DFT results

alpha-AlF₃(11-20), ligand transfer F* + AlCl(CH3)2 → CH3* + AlFCl(CH3), which hands CH3 to a top Al atom (originally bonded to 5 F), surface unit cell of 1.39 nm² by transition-state theory on HSE06-D3(BJ)//r2SCAN+rVV10 (remark: r2SCAN+rVV10 missed its lab check on barriers; a higher saddle may lie on the way; a lower path may exist; the products lie above the transition state) → log10(k/s⁻¹) from the adsorbed state at 150 °C 7.4, log10(k/s⁻¹) from the adsorbed state at 250 °C 8.4, log10(k/s⁻¹) from the adsorbed state at 350 °C 9.2
O vacancy decorated with 2 H atoms in the interfacial region of orthorhombic Hf₀.₅Zr₀.₅O₂(100) on amorphous Al₂O₃, at a depth of 0.7 Å in amorphous Al₂O₃ from interface 1 by hybrid DFT (HSE06) (remark: one site in one model; the passivant doesn't stay bonded at the defect) → integrated spin density in charge state +3 1 μB, max. Hirshfeld spin per atom (Hf, q = +3) 0.34 μB
sixfold-coordinated site on ScF₃(100), reaction Sc* + 3 F* + Ga(NMe2)3(g) → Sc vacancy + ScF2(NMe2)(g) + GaF(NMe2)2(g) at a top Sc atom (originally bonded to 6 F), surface unit cell of 1.62 nm² by rev-vdW-DF2//r2SCAN+rVV10 (remark: r2SCAN+rVV10 missed its lab check on which materials etch; includes a rearrangement of the surface; the vacancy's form may be peculiar to r2SCAN+rVV10) → overall reaction energy per removed atom 4.81 eV
2H-MoS2 (P63/mmc) with Hf on 4.17% of the Mo sites (7.7×10²⁰ cm⁻³), bulk layered crystal, periodic array of neutral dopants, at the undoped r2SCAN+rVV10 lattice, no spin-orbit coupling by LAK on r2SCAN+rVV10 geometries (remark: not checked against measurements; its carriers just fill a band of the ordered array, and might be free in a random alloy) → E(lowest split CBM level, doped) − E_CBM(undoped) -0.023 eV, spectral weight of the lowest CBM-derived level 25 %, E(2nd-lowest split CBM level, doped) − E_CBM(undoped) 0.033 eV, Bloch spectral weight of the next-to-lowest level of the split CB edge 33 %, change in energy on doping of the third-lowest component of the split conduction band edge 0.090 eV, spectral weight of the third-lowest CBM-derived level 36 %
α-cristobalite SiO₂(101) surface with 4.9 single silanol groups per nm², loss peak (mostly the antisymmetric C-H stretch of CH3 bonded to C) in the infrared difference spectrum (after less before, reacting groups only, field normal to the surface, 20 cm-1 line width) of the step O-Ru(EtCp)* + N2H4 → O-Ru(NHNH2)* + EtCpH (earlier: Ru(EtCp)(dmpd) binds at O-H and loses dmpd as Hdmpd; dmpd = 2,4-dimethylpentadienyl), 1.6 nm² supercell by r2SCAN+rVV10 (remark: not checked against measurements; the product may have lower forms) → integrated IR intensity of a single line as high as the loss peak, per cell 16 km/mol
hydroxylated α-Al2O3(0001), with 15.3 bridging OH per nm², then modified (OH replaced by Br: 0.7 per nm²), recoil ejection of Br from the surface, bromine at the very top of the slab, attached through 1 Br–Al bond, recoiling perpendicularly outward, 0 K, 1.37 nm² cell by r2SCAN molecular dynamics (remark: not checked against measurements) → estimated final outward KE of ejected Br following a recoil of 5.904 eV 0.43 eV, estimated final outward KE of ejected Br following a recoil of 7.103 eV 1.62 eV
amorphous Ga-Zn oxide (Ga:Zn = 5:1), Ga atom (bonded to 4 O; 3.69 Å from the defect) at an O vacancy (charge +2; the missing O was bonded to 3 Ga; nearest metals Ga at 1.8 Å, Ga at 2.0 Å, Ga at 2.4 Å, Ga at 3.2 Å and Ga at 3.2 Å) by DFT (r2SCAN) (remark: not checked against measurements; a learned potential made the glass; without the cell's charged background, about 0.2 eV higher per unit of positive charge; with the core hole its sign may differ) → initial-state Ga 1s core-level shift (CLS) from the mean Ga binding energy in the defect-free film 0.31 eV, initial-state contribution to the Ga 1s binding energy shift, referenced to the same atom with no defect present 0.14 eV
N_Si close to the HfO₂–Si(001) interface, bottom interface Si(001)/HfO₂, no. 2, 8.2 Å on the Si side by HISS (remark: one site in one model; shallow levels aren't counted) → stable defect charge at EF − EV = 0, with EV that of Si 1 e, defect charge state with the Fermi level at the Si conduction band edge -1 e